crystal; space group; system; theory; remark; result; experiment
Al₂Ge; P4̄m2, no. 115; -; r²SCAN; -; net magnetization 0.00 μB per atom; -
LaYTiO₅; P2₁/c, no. 14; -; r²SCAN; -; formation enthalpy -3.63 eV per atom; -
Tl₄TiO₄; P4/mbm, no. 127; -; r²SCAN; -; volume 24.0 Å³/atom; -
Mo₃PN₄; Cm, no. 8; -; r2SCAN+rVV10; -; "maximum on-site magnetic moment 1.13 Bohr magnetons; μ0M 0.00 T; modulus of the electron spin polarization P(EF) 0.00 %; min(E_non-FM) − EFM -441 meV per magnetic atom"; -
half-Heusler ZrIrSb; -; -; r²SCAN; -; formation enthalpy -1.11 eV per atom; -
Ca₃Ru; R3̄m, no. 166; -; r²SCAN; -; "density ρ 2.56 g/cm³; energy relative to competing phases 126 meV per atom; E_coh 3.01 eV per atom; DOS at the Fermi level 0.69 per eV per atom"; -
CaMgCoNi₃; R3m, no. 160; -; GGA-PBEsol; -; "shear modulus of elasticity 56 GPa; E 145 GPa"; -
TiTcO4; C2/m; -; r²SCAN; -; "shear modulus of elasticity 97 GPa; E 253 GPa"; -
TcRu₃; P6₃/mmc, no. 194; (0001) face; r²SCAN; -; work function Φ 4.82 eV; -
Al₂IrO₅; P3̄m1, no. 164; -; r²SCAN; the magnetic order is undecided; "maximum on-site magnetic moment 0.50 Bohr magnetons; μ0M 0.00 T; modulus of the electron spin polarization P(EF) 0.00 %; min(E_non-FM) − EFM 0.0 meV per magnetic atom"; -
Ti3Ru2Ir3Si2O20; Cmmm; -; r2SCAN+U; the magnetic order is undecided; "maximum on-site magnetic moment 0.31 Bohr magnetons; μ0M 0.05 T; modulus of the electron spin polarization P(EF) 27 %; min(E_non-FM) − EFM -1 meV per magnetic atom"; -
BeCN₂; P6₃cm, no. 185; -; r²SCAN; -; volume 8.1 Å³/atom; -
Ta₁₁Au₂C₉; R3̄m, no. 166; -; r²SCAN; -; net magnetization 0.00 μB per atom; -
Sc₄B₃Bi; P3m1, no. 156; -; r²SCAN; -; net magnetization 0.00 μB per atom; -
Sc₃O₄; C2/c, no. 15; -; r²SCAN; -; "density ρ 3.72 g/cm³; energy relative to competing phases 54 meV per atom; E_coh 6.97 eV per atom"; -
FeTh₂N₄; I4/mmm, no. 139; -; GGA-PBEsol; -; "density ρ 11.02 g/cm³; energy relative to competing phases -10 meV per atom; DOS at the Fermi level 0.30 per eV per atom"; -
AlGeSiTe; P3̄m1, no. 164; -; DD-r2SCANH with spin-orbit coupling; -; DD-r²SCANH Eg(min. direct) − Eg(fundamental) 0.24 eV; -
Co5Al4; I4/mmm; -; r²SCAN; -; volume 11.4 Å³/atom; -
MgV₂O₄; I4₁/a, no. 88; -; r2SCAN+U; -; density ρ 4.22 g/cm³; MgV2O4 (spinel, Fd-3m): density = 4.246 g/cm³ (X-ray density)
NbPO₅; C222₁, no. 20; -; a fit to the RPA's screening (on r2SCAN's bands); -; range-separation parameter 1.41 Å⁻¹; -
MoSeF₉; P6₃, no. 173; -; r2SCAN+U+rVV10; -; calculated electronic band gap 1.67 eV; -
IrPtSnSiSb; P3̄m1, no. 164; treated as non-magnetic; r2SCAN+rVV10; -; "density ρ 11.32 g/cm³; E_coh 5.36 eV per atom; DOS at the Fermi level 0.299 per eV per atom"; -
Zr₂Ge; P6₂22, no. 180; -; r²SCAN; -; formation enthalpy -0.79 eV per atom; -
WO₃; P6mm, no. 183; -; r2SCAN+U; -; net magnetization 0.00 μB per atom; -
Sc₂N; R3̄m, no. 166; -; r²SCAN; -; volume 16.0 Å³/atom; -
γ-Be₂(BO₃)F; -; -; r²SCAN; -; bulk modulus K 132 GPa; -
BaLa5Ir3; C2/m; -; r²SCAN; -; volume 35.4 Å³/atom; -
MgAgGa3Sb4; P-43m; -; r2SCAN+rVV10; -; volume 28.1 Å³/atom; -
spinel CuZr₂S₄; -; reaction: anode_Li; the RPA on a reaction (on r2SCAN's orbitals); -; V_avg (RPA, vs. Li, lower cutoff 0.05 V) 1.08 V; -
CoIn₂AlO₆; Amm2, no. 38; -; r²SCAN; -; calculated electronic band gap 0.81 eV; -
half-Heusler LuPtSb; -; -; r2SCAN+rVV10; -; "shear modulus of elasticity 58 GPa; E 150 GPa"; -
HfZr₂; P6₃/mmc, no. 194; -; r²SCAN; -; volume 23.1 Å³/atom; -